With r2SCAN+rVV10, we obtain for SrO2 (space group I4/mmm) a net spin moment of 0.00 μB/atom.